Simulation summary

isolated slab with 6 metal-atom layers built from bulk ferroelectric Pca21 ZrO2 in the (100) orientation, polar along c, each face carrying 2 HF per 26 Å² surface cell / r²SCAN+rVV10 (remark: not checked against measurements) / interlayer relaxation between cation layers 1 and 2 relative to the bulk (numbered from the surface, averaged over both faces) 0.4 % / interlayer relaxation between cation layers 2 and 3 relative to the bulk (numbered from the surface, averaged over both faces) 0.0 % / interlayer relaxation between cation layers 3 and 4 relative to the bulk (numbered from the surface, averaged over both faces) 0.0 %